Simulation summary

A (1 1 0)-oriented surface of V3Fe2 (P4/mmm, No. 123) (8.1 Å thick layer) was studied in DFT (r2SCAN) (remark: doubtful), where its calculated energy band gap equals 0.00 eV. Within DFT (r2SCAN), Mg5AgZn2 (I4/mcm) is found to have a formation energy of -0.08 eV per atom. Within PET-OMAD-S (machine-learned potential), CuAl8 (I4/mmm, No. 139) is found to have a formation energy of -0.01 eV per atom. ordered BaMgAuSi1.5Ge0.5 (C2, No. 5) was studied in DFT (r2SCAN), where its volumetric mass density equals 6.517 g/cm3, its nearest-neighbor distance averaged over all atoms equals 2.732 angstrom, its cell parameter a equals 6.387 angstrom, its b-axis lattice constant equals 10.92 angstrom, its c-axis lattice parameter equals 6.388 angstrom and its β (conventional cell) equals 91.02 degrees. Within hybrid DFT (HSE06), Zn substituting for Cu (site 3 of 3) in Cu2C3S3 (P-1) (1 in 8) (remark: doubtful: the average over energy may be far from the value at the Fermi level itself, and can even change the other way) is found to have a density of states N(E) averaged over approximately E_F ± 0.4 eV of 0.110 states/eV per atom. Within PBEsol0, selenium at the oxygen position in inverse perovskite Sr3GeO (Pnma, No. 62) (1 in every 8 substituted) is found to have a calculated largest energy gap near the Fermi level of 1.800 eV and a calculated electronic gap between occupied and empty levels of 1.800 eV. A (1 0 0)-oriented surface of Ca3Ag2F8 (P2/m, No. 10) (13.3 Å thick layer) was studied in r2SCAN+D3(BJ)-ATM, where its surface energy per unit area equals 0.40 J/m². The (11-20) surface of SrTa2O6 (P-31m) (10.6 Å film) was studied in hybrid DFT (HSE06), where its E_vac − E_VBM equals 8.67 eV. Within r2SCAN+rVV10, Sr2Ca2SbBiO (I4mm, No. 107) is found to have a directionally averaged hole effective mass (harmonic mean) of 0.270 m_0. Co2In2SnSb (Cm) was studied in DFT (r2SCAN), where its cell volume per atom equals 19.3 Å3/atom. Within DFT-LDA, La4Pt4MgIn (P4/m) is found to have a density of states N(E) averaged over approximately E_F ± 0.4 eV of 0.658 states/eV per atom, a VRH shear modulus G of 32.32 GPa, a VRH-averaged elastic modulus E of 87.03 GPa, a maximum phonon frequency at Γ (simulation cell) of 193.8 cm^-1, a ν_H of 0.347 and a polycrystalline P-wave velocity of 3.619 km s⁻¹. A (10-10)-oriented surface of BaRh2Sb (R-3m, No. 166) (5.2 Å thick layer) was studied in EV93, where its work function φ equals 2.26 eV.